Computed values

| Compound | Space group | Functional | Average bond length from Cu to its 10 closest atoms [Å] |
|---|---|---|---|
| In₈AgCu₃Au₂ | P1, no. 1 | r2SCAN | 2.784 |